First-principles data

* Y4GaAlN6 (space group C2/m), on the lattice of Y4GaScN6: mBEEF orientationally averaged effective hole mass (harmonic average) 0.489 m_0
* Sb2TeO6 (space group Ccce): DFT (r2SCAN) (remark: doubtful) orientationally averaged effective hole mass (harmonic average) 1.403 m_0
* TaNaO2 (space group P63/mmc): vdW-DF-C09 orientationally averaged effective hole mass (harmonic average) 0.646 m_0, Hill-averaged shear modulus G_H 117.5 GPa, Young's modulus (Voigt–Reuss–Hill average) 285.2 GPa, c11 403.0 GPa, c12 111.8 GPa
* SnPb7Se4Te4 (space group Pm): rev-vdW-DF2 (remark: doubtful) orientationally averaged effective hole mass (harmonic average) 0.106 m_0
* PbZrO3 (space group Amm2): PBEsol+U orientationally averaged effective hole mass (harmonic average) 0.589 m_0
* TlLa2RbSe4 (space group P-6m2): rMS-RPBEl orientationally averaged effective hole mass (harmonic average) 1.159 m_0
* CuBS2 (space group P21), +1.5% strain applied along the [001] axis: DFT (r2SCAN) (remark: doubtful) orientationally averaged effective hole mass (harmonic average) 1.624 m_0
* FeLa2LiO6 (space group R-3), -1.5% strain applied along the [0001] axis: PBEsol+SOC (remark: not the ground state) orientationally averaged effective hole mass (harmonic average) 1.241 m_0, largest on-site spin moment 2.272 Bohr magnetons, maximum absolute m_orb over all atomic sites 0.001 Bohr magnetons
* Ba4Zn2PNAs2 (space group Pm), -1.5% biaxial strain in the (001) plane, other dimensions held: DFT-PBEsol orientationally averaged effective hole mass (harmonic average) 0.264 m_0, elastic strain energy 4.122 meV atom⁻¹, ⟨σ_∥⟩ (tension positive) -1.568 GPa
* Al2ScInN4 (space group P3m1): mBJ orientationally averaged effective hole mass (harmonic average) 0.761 m_0
* chalcopyrite magnesium germanium phosphide, +3% isotropic strain within the (001) plane: DFT-PBEsol orientationally averaged effective hole mass (harmonic average) 0.256 m_0, optical transition energy (median) 4.017 eV, elastic strain energy 8.070 meV atom⁻¹, ⟨σ_∥⟩ (tension positive) 1.930 GPa
* LiSeAsS (space group Cm): DFT-PBEsol orientationally averaged effective hole mass (harmonic average) 0.220 m_0, optical transition energy (median) 1.108 eV